Simulation summary

1. Sc3 Se6 Y1 [#11]: r2SCAN meta-GGA electron effective mass along b 0.48 m_e, electron mass in a direction 17° away from the perpendicular to the b–c plane 0.95 m_e, conduction-band effective mass at 17° from the c axis 2.1 m_e
2. In3 Sn3 Y2 [#47]: r2SCAN meta-GGA plasma frequency ωp 6.36 eV, rms electron group velocity at EF 9.45 ×10⁵ m/s, product of electrical resistivity ρ and carrier mean free path λ 12.3 ×10⁻¹⁶ Ω m², ħω_p,min 6.33 eV, Drude plasma energy (maximum over directions) 6.40 eV, ρ0λ along the best axis 12.2 ×10⁻¹⁶ Ω m²
3. Ga1 Ni1 Ti1 [#194]: r2SCAN meta-GGA Ni quadrupolar coupling constant CQ (absolute value) 14.5 MHz, maximum nickel nuclear quadrupole resonance (NQR) frequency 7.23 MHz, EFG tensor eigenvalue Vzz for Ga 9.94 ×10²¹ V/m², Ga-site field-gradient asymmetry parameter 0.00, Ga quadrupolar coupling constant CQ (absolute value) 41.1 MHz, maximum gallium nuclear quadrupole resonance (NQR) frequency 20.6 MHz
4. Y2SiSe [I41/amd]: r2SCAN meta-GGA absorption cross section per unit volume of a small sphere in water from 400 to 700 nm 15 μm²/μm³, absorption cross section per unit volume of a small sphere in water from 700 to 1350 nm 6.9 μm²/μm³
5. TaMoPt2 [I4/mmm]: r2SCAN meta-GGA total magnetic moment per atom 0.10 μB per atom
6. full-Heusler MnCo2As: r2SCAN meta-GGA As 4p orbital occupancy per atom 3.9, occupied As 4p band center relative to the Fermi level -5.78 eV
7. Cu1 Ir2 Sn1 [#225]: r2SCAN meta-GGA volume 14.9 A^3/atom
8. Cl6 Cs1 Cu1 In1 [#5]: HSE06 hybrid DFT magnitude of the largest Cu magnetic moment within atomic spheres 0.67 μB